crystal  case  functional  remark  adsorption energy with respect to 1/2 (AlMe2Cl)2(g) [eV]
AlMe2Cl adsorbed on α-cristobalite SiO2(101) with 4.9 Si-CH3 per nm²  0.61 intact molecules per nm²  RPBE-D3//r2SCAN+rVV10  not checked against measurements  0.31